| Formula | Symmetry | Case | Functional | Remark | Equilibrium activation energy of diffusion by vacancies, from its most stable site [eV] |
|---|---|---|---|---|---|
| Re | P6_3/mmc | Zr in solid solution | PBEsol on r²SCAN geometries | the same calculation in r2SCAN missed its lab check on differences between solutes | 4.63 |
| Nb | Im-3m | dissolved Sc | RPBE on r²SCAN geometries | the same calculation in r2SCAN missed its lab check on differences between solutes | 2.77 |
| Ti | P6_3/mmc | K in solid solution | r2SCAN meta-GGA | this method missed its lab check on differences between solutes; this route is in doubt | 2.42 |